{"formula": "uncovered (100) face of copper", "case": "surface Cu atom (bonded to H and 8 Cu; level with the adsorbate-free surface's top heavy atom; one of 3 alike) beside the adsorbed product of the step N2H4 → NHNH2* + H* (N2H4 dissociates at a bond to H), θ = 0.99 nm⁻²", "xc": "r2SCAN on r2SCAN+rVV10 geometries", "remark": "the product may have lower forms", "net Bader charge of the copper atom in the ground state [e]": 0.07, "QTAIM charge of Cu in the presence of the core hole, including the hole's charge [e]": 0.54, "spread of initial-state Cu 2p3/2 binding-energy shifts over like sites (maximum minus minimum) [eV]": 0.10}